First-principles data

1. CaCrF$_{5}$ (C2/m, monoclinic), Mn$_\text{Cr}$ (site 1 of 2), 1 in 4: r²SCAN unit-cell parameter a 7.527 angstrom, b-axis lattice constant 8.143 angstrom, unit-cell parameter c 7.539 angstrom, mean dopant–neighbour distance over the 6 closest atoms 1.924 angstrom, ΔV$_{atom}$/V$_{atom}$ 0.403 %
2. PtAlO$_{4}$ (Pmmm, orthorhombic): MACE-MPA-0 (machine-learned potential) average volume per atom 10.4 A^3/atom
3. Co$_{5}$Pd$_{3}$ (I4/mmm, tetragonal), Zn$_\text{Co}$ (next to 8 Co and 4 Pd), 1 in 20: DFT-LDA density of states within about 0.4 eV of the Fermi energy 1.207 states/eV per atom, spin polarization around the Fermi energy -65.03 %, net spin magnetic moment per cell 36.1 Bohr magnetons, maximum site-projected spin moment 1.762 Bohr magnetons
4. Lu2Si2O7 (P21/c), (010) surface, 15.9 Å film: HSE ⟨d$_{NN}$⟩ 1.725 angstrom, film thickness measured between the outermost atomic centers 15.00 angstrom, smallest interatomic separation 1.609 angstrom
5. ZrSn4S10 (C2/m), sheet, 1 layer: rVV10 orientationally averaged effective hole mass (harmonic average) 0.383 m_e
6. elpasolite Rb$_{2}$NaVF$_{6}$, neutral v$_\text{Rb}$, 30-atom cell: GGA-PBEsol density of states within about 0.4 eV of the Fermi energy 0.433 states/eV per atom, spin polarization around the Fermi energy 100 %, net spin magnetic moment per cell 5 Bohr magnetons, maximum site-projected spin moment 1.450 Bohr magnetons
7. LiLa$_{2}$AuO$_{2}$Te$_{2}$ (P$\bar{4}$m2, tetragonal): DD-r2SCANH calculated largest eigenvalue gap in the neighborhood of the Fermi level 2.247 eV, calculated highest occupied to lowest unoccupied eigenvalue gap 2.247 eV
8. Hf$_{3}$Ti$_{2}$W$_{3}$C$_{4}$ (P3m1, trigonal), neutral Ti$_\text{Hf}$ (site 3 of 3), 48-atom cell: HSE (remark: doubtful: the cells may differ in a second way, such as a distortion that only some of them made, so their differences needn't come from the stated change) density of states within about 0.4 eV of the Fermi energy 0.476 states/eV per atom